Simulation summary

Formula	Space group	System	Theory	Remark	Result
stannite-type CuZn2InSe4	-	-	r²SCAN	-	formation energy per atom -0.70 eV per atom
HfSiO4	-	Cl migration by the interstitial mechanism, zircon-type, charge +1	RPA+ on HSE06's orbitals	The lowest form's or the saddle's largest moves, in the smaller cell and then in HSE06, add up to over 0.8 Å, so HSE06's value is less sure; this method missed its lab check	barrier height for migration in the [0 0 1] direction 0.28 eV
Ca2NiO3Br	P4/nmm	-	r2SCAN+U+rVV10	-	work function of the layer 6.60 eV; single-layer total magnetization 1 μB per formula unit; layer thickness d (between outermost atomic centres) 12.07 Å; monolayer strain on release from the crystal -0.2 %; layer-to-layer distance in the crystal 14.83 Å; min. interlayer contact length 3.87 Å
2H-aluminium nitride	-	B-Li pair (B_Al–Li_Al)	PBE0	the host may rearrange around B_Al–Li_Al(+1)	E_bind ((B_Al-Li_Al)^+ formed from B_Al^+ + Li_Al^0, energy cost of separating the pair) 0.64 eV